First-principles data

- C8H16Cl5NbO2 [P-1]: r²SCAN+rVV10 energy above hull 90 meV/atom, cohesive energy 4.23 eV/atom, density 1.84 g/cm³